Calculated properties

When the point defect Au_Pd (site 1 of 3) in Ba₄Pd₃Cu in Pmm2, No. 25 (1 out of 12) is calculated with HSE12, the density of states within about 0.4 eV of the Fermi level is 0.415 states/eV per atom.
We ran HSEsol+SOC on a (100) film of Rh2CoSe6 (about 9 Å thick (on the ordered crystal's own axes), with Te for the outermost Se) and found that its computed band gap is 0.00 eV.
When the point defect Hᵢ⁰ in PtNi₆Ge in P6̄m2, No. 187 (relative to the pure elements, supercell of 24 atoms) is calculated with r2SCAN (remark: doubtful: it includes the strain energy of another functional's geometry), the defect formation energy is 0.00 eV.
When Lu substituting for Gd in GdLa3O in Cmmm (1 in 6) is calculated with r2SCAN, the density of states within about 0.4 eV of the Fermi level is 0.876 states/eV per atom, the spin polarisation near the Fermi level is -0.10 %, the net spin moment of the cell is 7.442 μB and the largest spin moment on one atom is 8.058 μB.
When Sr3CaIr2Rh6 in R3m is calculated with PBEsol, the volume is 18.3 Å³ per atom.
When a sheet of YClBr₂ in C2/m, No. 12 (3 layers thick) is calculated with optPBE-vdW, the computed band gap is 3.93 eV.
We ran PBEsol on Mo₆Co in I4/mmm, No. 139 and found that its volume is 14.7 Å³ per atom.
We ran r²SCANh on Ga₂S₂Te in I4₁md, No. 109 and found that its computed widest gap near the Fermi level is 3.065 eV and its computed gap between filled and empty levels is 3.065 eV.
We ran optB88-vdW on the Ta₃V₃Rh₂ (101̄0) surface in R32, No. 155 (6.0 Å thick film) and found that its density of states within about 0.2 eV of the Fermi level is 1.327 states/eV per atom.
When a neutral Mg vacancy in SrMg4Pd2 in P42/mnm (28-atom cell) is calculated with r2SCAN, the mean outward shift of the defect site's first shell of neighbours is -0.027 Å and the largest shift of a host atom is 0.223 Å.
When a sheet of Y₂GeCl₂ in R3̄m, No. 166 (1 monolayer) is calculated with vdW-DF2, the ionization potential is 4.78 eV.
We ran r2SCAN on Ti substituting for Cu in theta-Al2Cu in I4/mcm (25% Ti) and found that its lattice constant a is 6.063 Å, its lattice constant c is 5.008 Å, its mean distance from the doped site to its 10 nearest neighbours is 2.663 Å and its change in volume per atom is 6.537 %.